crystal	theory	remark	result
Ag(111) on Mg2V2O7(010)	r2SCAN+rVV10	this method failed a lab check: work of separation	work of separation per unit area 0.53 J/m^2
IrO2(110) on CuSe2(101)	r2SCAN+rVV10	-	work of separation per unit area 1.22 J/m^2; d_min (film–substrate) 1.85 Å; contact potential difference (CPD) 0.80 eV
P4/nmm ZrSiSe(001) on Cmcm VB(111)	r2SCAN+rVV10	-	work of separation per unit area 1.23 J/m^2; d_min (film–substrate) 2.08 Å; contact potential difference (CPD) 0.22 eV
SrBi2O4(100) on RbTmO2(10-14)	r2SCAN+rVV10	-	work of separation per unit area 0.48 J/m^2; d_min (film–substrate) 2.56 Å; interface dipole 0.62 eV
YGe(111) on InSe(0001) [P6_3/mmc]	r2SCAN+rVV10	this method failed a lab check: work of separation	work of separation per unit area 0.54 J/m^2
Pnma GeS(001) on Pna21 MgSiN2(010)	r2SCAN+rVV10	-	work of separation per unit area 0.53 J/m^2; d_min (film–substrate) 2.02 Å; interface dipole 0.25 eV
CuMnAs(001) on Cu2WS4(001)	r2SCAN+rVV10	this method failed a lab check: work of separation	work of separation per unit area 1.04 J/m^2
P42/mnm SnO2(101) on Pnnm FeP2(001)	r2SCAN+rVV10	-	work of separation per unit area 2.65 J/m^2; d_min (film–substrate) 1.70 Å; interface dipole -0.16 eV
MgF2(100) on orthorhombic BaTiO3(100)	r2SCAN+rVV10	-	work of separation per unit area 0.65 J/m^2; d_min (film–substrate) 1.96 Å; interface dipole 0.64 eV
Ag3Sn(100) on MoB2(10-14)	r2SCAN+rVV10	-	work of separation per unit area 2.18 J/m^2; d_min (film–substrate) 2.27 Å; contact potential difference (CPD) -0.22 eV
Ni2B(101) on NbC(100)	r2SCAN+rVV10	-	work of separation per unit area 3.56 J/m^2; d_min (film–substrate) 1.89 Å; contact potential difference (CPD) 1.28 eV
W(110) on Si-ended RuSi(111) (caesium chloride structure)	r2SCAN+rVV10	-	interface separation energy 4.27 J/m^2; min(W_sep, 2γ_metal) 4.27 J/m^2; wetting angle θ 85 °; equilibrium interface separation deq 1.88 Å